r2SCANh gives Ca₂LaTaO₆ in #7 an energy of formation of -3.5 eV/atom.
r2SCAN+U predicts that Cu₂NiSiO₅ in #12 has an energy of formation of -1.6 eV/atom.
r2SCAN gives AgCuHgGeTe₄ in #82 an energy of formation of -0.1 eV/atom.
r2SCAN+U gives Sr₁₀Fe₁₀O₂₉ in #47 an energy of formation of -2.3 eV/atom.
r2SCAN predicts that ScHf₃Co₈ in #160 has an energy of formation of -0.3 eV/atom.
PBEsol gives LiBa₂Ag₃Bi₄ in #115 an energy of formation of -0.5 eV/atom.
r2SCAN gives HfMoO4 in C2/m an energy of formation of -2.8 eV/atom.
r2SCAN gives MgAu₂Ga₂ in #194 an energy of formation of -0.4 eV/atom.
r2SCANh predicts that GaTa₃O₉ in #26 has an energy of formation of -2.8 eV/atom.
r2SCAN predicts that Pd₅Si in #12 has an energy of formation of -0.4 eV/atom.
r2SCAN gives NdAgO₂ in #166 an energy of formation of -2.3 eV/atom.
r2SCAN+rVV10 predicts that KZnBe3F9 in P-6c2 has an energy of formation of -3.3 eV/atom.
r2SCAN+rVV10 predicts that Ti₇NbN₈ in #225 has an energy of formation of -1.9 eV/atom.
r2SCAN predicts that Ba₂Pt in #166 has an energy of formation of -0.7 eV/atom.
r2SCAN+rVV10 predicts that Y₄Ga₂O₉ in #14 has an energy of formation of -3.3 eV/atom.
r2SCAN predicts that TaRh₆In₅ in #65 has an energy of formation of -0.5 eV/atom.
r2SCAN gives Na₄Cd₃In in #115 an energy of formation of -0.2 eV/atom.
r2SCAN predicts that ErAgGe in #189 has an energy of formation of -0.7 eV/atom.
r2SCAN gives TiTa₆Nb₂ in #164 an energy of formation of 0.0 eV/atom.
r2SCAN gives antiperovskite Er3TlC in Pm-3m an energy of formation of -0.7 eV/atom.
r2SCAN predicts that La2RuAu in Amm2 has an energy of formation of -0.6 eV/atom.
r2SCAN gives Sc3Hf5N8 in R-3m an energy of formation of -2.1 eV/atom.
r2SCAN gives YHf₃Ir₂ in #42 an energy of formation of -0.7 eV/atom.
r2SCAN gives As2TeSe2 in R3m an energy of formation of -0.1 eV/atom.
r2SCAN predicts that ordered Hg₀.₈Cd₀.₂Se in #119 has an energy of formation of -0.4 eV/atom.
r2SCAN+rVV10 gives Sr₂Si₅N₈ in #9 an energy of formation of -1.4 eV/atom.
r2SCAN gives Zr₅O₂N₅ in #12 an energy of formation of -2.3 eV/atom.
r2SCAN gives TlPt₂S₃ in #164 an energy of formation of -0.5 eV/atom.
r2SCAN predicts that Sc₅Se₆ in #12 has an energy of formation of -1.9 eV/atom.
r2SCAN predicts that Ca₃Ti₂Si₃O₁₂ in #230 has an energy of formation of -3.3 eV/atom.
r2SCAN+U predicts that Rb₂VO₃ in #64 has an energy of formation of -2.2 eV/atom.
optB86b-vdW predicts that Ti₃Si₂ in #127 has an energy of formation of -0.8 eV/atom.